DFT results

orthorhombic zinc germanium dinitride(100) surface [Pna2_1], 13.6 Å film | PET-OMat-S (machine-learned potential) | surface formation energy 1.53 J m⁻²
Ga2AlBi3(100) surface [I-4m2], 6.7 Å film | GGA-PBEsol | surface formation energy 0.45 J m⁻²
ordered Mg0.5Zn0.5O(11-20) surface [R3m], 8.1 Å film | SevenNet-0 (machine-learned potential) | surface formation energy 1.12 J m⁻²
TiCu(100) surface [Pnma], 10.4 Å film | r²SCAN (remark: doubtful: it includes the strain energy of another functional's geometry) | surface formation energy 1.88 J m⁻²
ordered Hf0.5Zr0.5N(11-20) surface [P-6m2], 6.3 Å film | GGA-PBE | surface formation energy 2.39 J m⁻²
B33 ZrNi [Cmcm], (001) surface, 12.2 Å film | GGA-PBE | surface formation energy 1.85 J m⁻²
corundum-type diindium trisulfide(10-11) surface, 5.5 Å film | WC (remark: doubtful: it includes the strain energy of another functional's geometry) | surface formation energy 0.41 J m⁻²
ZrTiGe2Si2(110) surface [F222], 6.5 Å film | LDA (remark: doubtful: it includes the strain energy of another functional's geometry) | surface formation energy 1.96 J m⁻²
zinc blende indium monoantimonide(110) surface [F-43m], 9.4 Å film | MACE-MPA-0+D3(BJ) (machine-learned potential) | surface formation energy 0.57 J m⁻²
LaRhSi3(100) surface [I4mm], 12.7 Å film | rVV10 (remark: doubtful: it includes the strain energy of another functional's geometry) | surface formation energy 1.24 J m⁻²
MnP-type nickel monogermanide(010) surface, 5.2 Å film | PET-OMat-S (machine-learned potential) | surface formation energy 1.33 J m⁻²
rutile germanium(IV) oxide(100) surface [P4_2/mnm], 8.9 Å film | MACE-MPA-0 (machine-learned potential) | surface formation energy 0.90 J m⁻²
rock-salt LaSe [Fm-3m], (001) surface, 15.3 Å film | MACE-MPA-0 (machine-learned potential) | surface formation energy 0.46 J m⁻²
rutile tungsten(IV) oxide(001) surface [P4_2/mnm], 6.8 Å film | GGA-PBE | surface formation energy 1.56 J m⁻²
VTaC2 [R-3m], (11-20) surface, 4.6 Å film | GGA-PBE | surface formation energy 3.27 J m⁻²
barium disulfide (BaS2) [Cmmm], (100) face, 10.8 Å film | PET-MAD-S 1.6 (machine-learned potential) | surface formation energy 0.95 J m⁻²